Al2BiGa5O12 [#146] was studied in DFT-PBEsol, where its ΔEf equals -2.05 eV atom⁻¹. C3NbTa2 [#139] was studied in DFT-PBE (remark: doubtful: it includes the strain energy of another functional's geometry), where its ΔEf equals -0.65 eV atom⁻¹. Within optB86b-vdW, ordered PtNiGe0.75Si1.25 [#6] (remark: doubtful: it includes the strain energy of another functional's geometry) is found to have a ΔEf of -0.49 eV atom⁻¹. ordered InAl0.5Ga0.5ZnO4 [#160] was studied in MACE-MPA-0+D3(BJ) (machine-learned potential), where its ΔEf equals -2.04 eV atom⁻¹. K2NaSb [#186] was studied in DFT-PBEsol, where its ΔEf equals -0.38 eV atom⁻¹. A two-dimensional structure of Se4SnZr [#10] (1L) was studied in DFT (LDA) (remark: doubtful: it includes the strain energy of another functional's geometry), where its ΔEf equals -0.77 eV atom⁻¹. Within DFT (LDA), AlN3Sc2 [#71] (remark: doubtful: it includes the strain energy of another functional's geometry) is found to have a ΔEf of -1.97 eV atom⁻¹. InGaSbP [Cm] was studied in DFT-PBEsol, where its ΔEf equals -0.16 eV atom⁻¹. Within DFT-PBEsol, ordered AgTiSi0.5Ge0.5 [#31] is found to have a ΔEf of -0.32 eV atom⁻¹. A two-dimensional structure of hafnium oxide [#164] (1L) was studied in SevenNet-l3i5+D3(BJ) (machine-learned potential), where its ΔEf equals -3.28 eV atom⁻¹. In4AsP3 [Cm] was studied in DFT-PBE, where its ΔEf equals -0.25 eV atom⁻¹. LaNbO8TaY [#5] was studied in DFT-PBEsol, where its ΔEf equals -3.30 eV atom⁻¹.